{"compound": "clean (111) surface of copper in comparison with amorphous SiO₂ bearing 4.1 OH per square nanometer", "system": "initial uptake of MoCl5 after the inhibitor acetylacetone (enol) (100 Pa; a layer with a one-molecule gap in each cell wherever it stays), p_precursor = 10 Pa", "method": "transition-state theory on rev-vdW-DF2//r²SCAN+rVV10 (no better than guessing on published processes)", "remark": "this method missed its lab check on sticking probabilities; first steps on ideal surfaces, not a film's selectivity; one patch of a glass that a learned potential made; the slab has a lower form; this approach missed its lab check on selectivity; uptake on Cu(111) may be too high; uptake on SiO2 may be too low", "log10 of the uptake rate ratio of Cu(111) to SiO₂ at 250 °C": 2.0, "log10 of the uptake rate ratio of Cu(111) to SiO₂ at 400 °C": 2.5, "log10 of the uptake rate ratio of Cu(111) to SiO₂ at 550 °C": 1.9}